gaseous tetraethoxysilane (Si(OEt)4), O atom (bonded to C and Si; one of 4 alike), isolated molecule by PBEsol ΔSCF on r²SCAN+rVV10 geometries => core-level O 1s binding energy (from the vacuum level, calibrated to one measured line) 537.66 eV, core-level O 1s binding-energy shift (relative to O bonded to 2 H in gaseous H2O) -2.24 eV
bare monoclinic HfO2(-111), surface O atom (bonded to 3 Hf, and to Zr of the adsorbate; 0.4 Å below the adsorbate-free surface's top heavy atom) beside intact adsorbed ZrCl4, coverage 0.76 per nm² by PBEsol ΔSCF on r²SCAN+rVV10 geometries (remark: its lab check passed, but had no case like this; partly dissociated, with a bond stretched by over 18%) => core-level O 1s binding energy (from the vacuum level of the adsorbate-free surface, calibrated to one measured line) 535.81 eV, core-level O 1s binding-energy shift (relative to the substrate's own line) 0.16 eV
α-cristobalite SiO<sub>2</sub>(101) surface with 4.9 single silanol groups per nm², surface O atom (bonded to Si, and to Hf of the adsorbate; 0.1 Å above the adsorbate-free surface's top heavy atom) beside the adsorbed product of the step O-Hf(MeCp)2(OMe)* → O-HfH(MeCp)2* + H2C=O (earlier: Hf(MeCp)2Me(OMe) binds at O-H and loses Me as CH4), coverage 0.61 per nm² by PBEsol ΔSCF on r²SCAN+rVV10 geometries (remark: its lab check passed, but had no case like this; the product may have lower forms) => core-level O 1s binding energy (from the vacuum level of the adsorbate-free surface, calibrated to one measured line) 536.63 eV, core-level O 1s binding-energy shift (relative to the substrate's own line) -1.31 eV
a-InGaZnO<sub>4</sub> with OH coverage of 6.9 nm⁻², surface O atom (bonded to Zn and Ga, and to Ga of the adsorbate; 0.6 Å below the adsorbate-free surface's top heavy atom) beside the adsorbed product of the step O-GaMe2* + H2O → O-GaMe(OH)* + CH4 (earlier: GaMe3 binds at O-H and loses Me as CH4), coverage 0.86 per nm² by r²SCAN ΔSCF on r²SCAN+rVV10 geometries (remark: its lab check passed, but had no case like this; one small patch, and a learned potential made the glass; the surface is metastable, as it has a lower form; the product may have lower forms) => core-level O 1s binding energy (from the vacuum level of the adsorbate-free surface, calibrated to one measured line) 535.08 eV, core-level O 1s binding-energy shift (relative to the substrate's own line) 0.54 eV, initial-state part of the O 1s shift (relative to the substrate's own line) -0.04 eV, final-state (screening) part of the O 1s shift (relative to the substrate's own line) 0.58 eV
a-Al<sub>2</sub>O<sub>3</sub> with OH coverage of 7.2 nm⁻², surface O atom (bonded to 3 Al; accepting an H bond from O; 2.9 Å below the adsorbate-free surface's top heavy atom) beside intact adsorbed thiophene, coverage 0.90 per nm² by PBEsol ΔSCF on r²SCAN+rVV10 geometries (remark: its lab check passed, but had no case like this; one small patch, and a learned potential made the glass; the surface is metastable, as it has a lower form; a bond of the surface opens) => core-level O 1s binding energy (from the vacuum level of the adsorbate-free surface, calibrated to one measured line) 535.96 eV, core-level O 1s binding-energy shift (relative to the substrate's own line) -0.08 eV
MIM structure with a monoclinic HfO<sub>2</sub>(010) dielectric and TiN(001) electrodes, O atom (bonded to 3 Hf at 2.04 to 2.13 Å; 2.6 Å from the defect's centre; 4.3 Å into the monoclinic HfO2(010) from the electrode's outer plane) at F on O's site (2.1 Å into the monoclinic HfO2(010) from the electrode's outer plane) in a stack by r²SCAN ΔSCF (remark: atoms' shifts narrowly missed their lab check; one small model of the interface; the stack has a lower, rebuilt form; includes a wider rearrangement of the stack; atoms move off their sites; the oxide's binding energies are probably too high) => core-level O 1s binding energy (from the Fermi level, calibrated to one measured line) 531.53 eV
dimerized Ge(100) (2×1) fully covered by OH/H pairs, one per dimer, with the OH groups in line along one side of the row, surface O atom (bonded to H and Ge, and to Si of the adsorbate; donating an H bond to Cl; level with the adsorbate-free surface's top heavy atom) beside reacted SiMe3Cl (split into C3H9Si (on O) and Cl (with no bond to the surface)), coverage 0.78 per nm² by HSE06 ΔSCF on r²SCAN+rVV10 geometries (remark: its lab check passed, but had no case like this; other products may be lower) => core-level O 1s binding energy (from the vacuum level of the adsorbate-free surface, calibrated to one measured line) 537.11 eV
dimerized Si(100) (2×1) fully covered by OH/H pairs, one per dimer, with the OH groups in line along one side of the row, surface O atom (bonded to H and Si, and to Hf of the adsorbate; 0.1 Å below the adsorbate-free surface's top heavy atom) beside intact adsorbed Hf(OMe)4, coverage 0.85 per nm² by HSE06 ΔSCF on r²SCAN+rVV10 geometries (remark: its lab check passed, but had no case like this) => core-level O 1s binding energy (from the vacuum level of the adsorbate-free surface, calibrated to one measured line) 537.41 eV
(0001)-oriented 4H-SiC with a single OH attached to every outermost silicon atom, surface O atom (bonded to H and Si, and to Mo of the adsorbate; donating an H bond to O; level with the adsorbate-free surface's top heavy atom; one of 2 alike) beside the adsorbed product of the step O-H* + MoO2Cl2 → O-MoO2Cl* + HCl, coverage 1.02 per nm² by HSE06 ΔSCF on r²SCAN+rVV10 geometries (remark: its lab check passed, but had no case like this; an idealized termination; the product may have lower forms) => core-level O 1s binding energy (from the vacuum level of the adsorbate-free surface, calibrated to one measured line) 537.19 eV
O-terminated TiN(111) (1 ML of O on the sites of the next N layer, with H on one third of the O atoms), surface O atom (bonded to 3 Ti; 0.1 Å below the adsorbate-free surface's top heavy atom) beside intact adsorbed MoCl5, coverage 1.08 per nm² by r²SCAN ΔSCF on r²SCAN+rVV10 geometries (remark: its lab check passed, but had no case like this; an idealized termination; may be in another magnetic state; a bond of the surface opens) => core-level O 1s binding energy (from the Fermi level, calibrated to one measured line) 529.95 eV
0.25 ML O(fcc)/Pt(111)-(2×2), surface O atom (bonded to 3 Pt; level with the surface's top heavy atom; one of 4 alike) by RPBE ΔSCF on r²SCAN+rVV10 geometries => core-level O 1s binding energy (from the Fermi level, calibrated to one measured line) 530.30 eV
bare Co(0001), O atom (bonded to C, and to 3 Co of the surface; accepting an H bond from O) of intact adsorbed acetylacetone (enol), coverage 1.19 per nm² by PBEsol ΔSCF on r²SCAN+rVV10 geometries (remark: its lab check passed, but had no case like this) => core-level O 1s binding energy (from the Fermi level, calibrated to one measured line) 531.45 eV
bare W(110) slab, O atom (bonded to 3 W of the surface; one of 2 alike) of reacted O2 (split into 2 × O (on W)), coverage 0.88 per nm² by RPBE ΔSCF on r²SCAN+rVV10 geometries (remark: its lab check passed, but had no case like this; other products may be lower) => core-level O 1s binding energy (from the Fermi level, calibrated to one measured line) 530.58 eV
hydroxylated wurtzite ZnO(0001), with 5.6 bridging OH per nm², surface O atom (bonded to H and 2 Zn; accepting an H bond from O, donating an H bond to O; 0.2 Å above the adsorbate-free surface's top heavy atom) beside the adsorbed product of the step O-ZnEt* + O3 → O-Zn(CH2CH2-OOOH)* (earlier: ZnEt2 binds at O-H and loses Et as C2H6), coverage 0.92 per nm² by PBEsol ΔSCF on r²SCAN+rVV10 geometries (remark: its lab check passed, but had no case like this; the slab has an unscreened polarization field; the slab's own field lowers the top's lines by roughly 0.2 eV against the substrate's; the product may have lower forms) => core-level O 1s binding energy (from the vacuum level of the adsorbate-free surface, calibrated to one measured line) 534.69 eV, core-level O 1s binding-energy shift (relative to the substrate's own line) 1.17 eV